Simulation summary

Q: What does rev-vdW-DF2 give for the band of the umbrella of CH3 bonded to Si (one mode per cell) at the reacting site after the step SiH3CH3(g) → SiH2CH3* + H* (at the two atoms of one dimer (bare Si and bare Ge)) on clean Si(001)-2×1 (2.4 nm² cell) (remark: not checked against measurements; the product may have lower forms)?
A: The infrared intensity (per cell, field normal to the surface) is 0.2 km/mol.

Task: estimate the PBEsol result for the band of the rock of CH3 bonded to Si (mixed with the symmetric Si-O stretch of O bonded to two Si; the 2nd highest in wavenumber of 3 such; 2 modes per cell) at the reacting site after the step O-H* + O-SiMe2(NMe2)* → (O)2SiMe2* + HNMe2 (earlier: SiMe2(NMe2)2 binds at O-H and loses NMe2 as HNMe2) on amorphous SiO2 surface carrying 4.1 × 10¹⁴ OH/cm² (cell area 1.5 nm²) (remark: not checked against measurements; one small patch, and a learned potential made the glass; the product may have lower forms; rough, from few k-points).
Answer: infrared intensity (per cell, summed over both in-plane directions) 110 km/mol

Q: What does PBEsol give for the band of the bend of SiH bonded to three C (2 modes per cell) at the reacting site before the step Cl* + H* → HCl(g) (at two neighbouring top atoms (Si-Cl and Si-H)) on otherwise H-terminated 4H-SiC(0001) (cell area 1.0 nm²) (remark: not checked against measurements; less sure, as it couples to atoms that were held)?
A: The infrared intensity (per cell, field normal to the surface) is 0.0 km/mol.

Q: What does PBEsol give for the band of the P-H stretch of PH bonded to two In and P (4 modes per cell) on InP(100)-(2×2), ending in P dimers with one H each (1.4 nm² cell) (remark: not checked against measurements)?
A: The infrared intensity (per cell, field normal to the surface) is 8.8 km/mol.

Task: estimate the r2SCAN+rVV10 result for the band of the C-C stretch of CH bonded to two C (mixed with the bend of CH bonded to two C; the highest in wavenumber of 3 such; 2 modes per cell) at the reacting site after the step OH* + aniline → NHPh* + H2O on hydroxylated (-111) surface of monoclinic HfO2 with 2.3 terminal OH/nm² and 2.3 bridging OH/nm² (cell area 1.3 nm²) (remark: not checked against measurements; the product may have lower forms).
Answer: infrared intensity (per cell, field normal to the surface) 23 km/mol

Q: What does rev-vdW-DF2 give for the band of the symmetric C-H stretch of CH3 bonded to C (one mode per cell) at the reacting site after the step EtSH → SEt* + H* (EtSH dissociates at a bond to H) on bare Cu(111) (0.9 nm² cell) (remark: not checked against measurements; the product may have lower forms)?
A: The infrared intensity (per cell, field normal to the surface) is 0.3 km/mol.

Q: What does PBEsol give for the band of the O-H stretch of hydrogen-bonded OH bonded to two Al (one mode per cell) at the reacting site before the step O-MoF5* + H2O → O-MoF4(OH)* + HF (earlier: MoF6 binds at O-H and loses F as HF) on hydroxylated (0001) surface of α-Al2O3 at a bridging OH coverage of 15.3 nm⁻² (cell area 1.4 nm²) (remark: not checked against measurements; rough, from few k-points)?
A: The infrared intensity (per cell, summed over both in-plane directions) is 76 km/mol.

Q: What does PBEsol give for the band of the O-H stretch of OH bonded to Ge (2 modes per cell) at the reacting site after the step O-H* + MoO2Cl2 → O-MoO2Cl* + HCl on Ge(100)-(2×1), with one OH and one H on each dimer, and every OH on the same side of the row (1.3 nm² cell) (remark: not checked against measurements; the product may have lower forms; rough, from few k-points)?
A: The infrared intensity (per cell, summed over both in-plane directions) is 22 km/mol.

Task: estimate the rev-vdW-DF2 result for the band of the O-H stretch of OH bonded to Ga (one mode per cell) on amorphous InGaZnO4 surface carrying 6.9 × 10¹⁴ OH/cm² (cell area 1.2 nm²) (remark: not checked against measurements; one small patch, and a learned potential made the glass).
Answer: infrared intensity (per cell, field normal to the surface) 3.5 km/mol

Q: What does PBEsol give for the band of the bend of NH bonded to two Si (mixed with the antisymmetric Si-N stretch of NH bonded to two Si; the 2nd highest in wavenumber of 3 such; one mode per cell) at the reacting site after the step Mo(CO)6 → Mo(CO)5* + CO on β-Si3N4(0001) with 6.0 NH2 and 6.0 NH per nm² (1.5 nm² cell) (remark: not checked against measurements; the product may have lower forms)?
A: The infrared intensity (per cell, field normal to the surface) is 7.7 km/mol.

Task: estimate the r2SCAN+rVV10 result for the band of the bend of GeH bonded to Ge and two Si (2 modes per cell) at the reacting site before the step Si-H* + Hf(NMe2)4 → Si-Hf(NMe2)3* + HNMe2 on Si0.5Ge0.5(100)-(2×1):H (one H bonded to each dimer atom) (cell area 1.2 nm²) (remark: not checked against measurements; this method's intensities are noisy on Si and Ge, and weak ones by twofold or more; one random arrangement of the alloy).
Answer: infrared intensity (per cell, field normal to the surface) 0.4 km/mol

Task: estimate the r2SCAN+rVV10 result for the band of the symmetric Ti-O stretch of O bonded to three Ti (mixed with the motion of the slab's own bonds; the 3rd highest in wavenumber of 3 such; 2 modes per cell) on TiN(111), with a full layer of O in the places of the next N (0.9 nm² cell) (remark: not checked against measurements; an idealized termination; less sure, as it couples to atoms that were held).
Answer: infrared intensity (per cell, field normal to the surface) 0.0 km/mol

Q: What does r2SCAN+rVV10 give for the band of the wag of OH2 bonded to Zn (mixed with the rock of OH2 bonded to Zn; 4 modes per cell) on OH-covered wurtzite ZnO(10-10) with 3.0 terminal OH nm⁻², 3.0 bridging OH nm⁻² and 3.0 H2O nm⁻² (cell area 1.3 nm²) (remark: not checked against measurements)?
A: The infrared intensity (per cell, field normal to the surface) is 240 km/mol.